Calculated properties

TaNb2W2Mo [Cmmm, No. 65] | PET-OMat-S (machine-learned potential) | enthalpy of formation: 0.0 eV per atom
Cd4ZnHgS6 [Cm] | optB88-vdW | enthalpy of formation: -0.8 eV per atom